Simulation summary

Compound	Space group	Case	Method	Density of states within about 0.4 eV of the Fermi energy [states/eV per atom]
NiSe₂	Pbca	with the lattice vectors of PdSe₂	DFT (LDA)	0.718